First-principles data

[ωB97X-D3(BJ)] gaseous BH3(SMe2)⁺, doublet, cation of: (dimethyl sulfide)trihydridoboron: ∠(H–B–S)_max = 119 degrees